the gas-phase ion-pair formation e⁻ + WO(NMe2) → W(NMe2)⁺ + O⁻ + e⁻ was studied in B2GP-PLYP-D3(BJ)//ωB97X-D3(BJ) (remark: not checked against measurements), where its thermochemical reaction threshold ΔE(0 K) equals 12.49 eV.
Within PBE0-D3(BJ)//ωB97X-D3(BJ), the gas-phase dissociative ionization e⁻ + PhCF3 → C7H4F3⁺ (SMILES FC(F)(F)c1[c]cccc1) + H + 2 e⁻ (parent molecule: trifluoromethylbenzene) is found to have a thermochemical reaction threshold ΔE(0 K) of 13.49 eV.
Within r²SCAN-D4//ωB97X-D3(BJ), the gas-phase dissociative ionization e⁻ + SiHFBrI → SiFBrI⁺ + H + 2 e⁻ (remark: not checked against measurements) is found to have a thermochemical reaction threshold ΔE(0 K) of 11.43 eV.
the gas-phase dissociative ionization e⁻ + BiOCl → BiO + Cl⁺ + 2 e⁻ was studied in CCSD(T)//ωB97X-D3(BJ) (remark: not checked against measurements), where its thermochemical reaction threshold ΔE(0 K) equals 15.73 eV.
the electron-induced dipolar dissociation of gaseous TiCl2(NH2)2 into TiCl2(NH2)⁺ and NH2⁻ was studied in PBE0-D3(BJ)//ωB97X-D3(BJ) (remark: not checked against measurements), where its thermochemical reaction threshold ΔE(0 K) equals 10.88 eV.
the gas-phase dissociative ionization e⁻ + AcOMe → CH3OC(O)CH2 + H⁺ + 2 e⁻ (parent molecule: methyl acetate) was studied in B2GP-PLYP-D3(BJ)//ωB97X-D3(BJ) (remark: this method's mean absolute error is over its lab check's limit), where its thermochemical reaction threshold ΔE(0 K) equals 17.69 eV.
Within r²SCAN-D4//ωB97X-D3(BJ), the gas-phase dissociative ionization e⁻ + AlH2(NMe3) → AlH2⁺ + NMe3 + 2 e⁻ (remark: not checked against measurements) is found to have a thermochemical reaction threshold ΔE(0 K) of 8.51 eV.
Within B2GP-PLYP-D3(BJ)//ωB97X-D3(BJ), the gas-phase dissociative electron attachment e⁻ + ZrF4(CO) → ZrF4⁻ + CO (remark: not checked against measurements) is found to have a thermochemical reaction threshold ΔE(0 K) of -0.24 eV.
the gas-phase dissociative electron attachment e⁻ + SnH2(NMe2) → SnH(NMe2) + H⁻ was studied in ωB97M-V//ωB97X-D3(BJ) (remark: not checked against measurements), where its thermochemical reaction threshold ΔE(0 K) equals 0.73 eV.
the gas-phase ion-pair formation e⁻ + SiEt(NMe2)3 → Si(NMe2)3⁺ + C2H5⁻ + e⁻ was studied in r²SCAN-D4//ωB97X-D3(BJ) (remark: not checked against measurements), where its thermochemical reaction threshold ΔE(0 K) equals 8.79 eV.
Within r²SCAN-D4//ωB97X-D3(BJ), the gas-phase dissociative electron attachment e⁻ + SiH2ClBr → SiHClBr⁻ + H (remark: not checked against measurements) is found to have a thermochemical reaction threshold ΔE(0 K) of 1.38 eV.
the gas-phase DEA channel SiH(NiPr2) + e⁻ → SiH⁻ + NiPr2 was studied in r²SCAN-D4//ωB97X-D3(BJ) (remark: not checked against measurements), where its thermochemical reaction threshold ΔE(0 K) equals 2.33 eV.